Computed values

We ran DFT (PBEsol) on Fe2CoNi in Cm and found that its density of states N(E) averaged over approximately EF ± 0.4 eV is 1.368 states/eV per atom, its spin polarisation near the Fermi level is -26.27 % and its maximum local spin moment is 2.432 Bohr magnetons.
We ran DFT (PBEsol) on orthorhombic Ni5AlIn2 in #65 and found that its atomic volume is 13.0 Å3/atom.
We ran DFT (r2SCAN) on the (100) facet of tetragonal WRh2Cu in #139 (t_film = 7.7 Å) and found that its surface energy σ is 2.83 J/m2.
We ran DFT (PBEsol) on cubic Nb3Ru in #225 (remark: doubtful: the k-mesh, or the interpolation on it, may be too coarse) and found that its density of states N(E) averaged over approximately EF ± 0.4 eV is 0.602 states/eV per atom.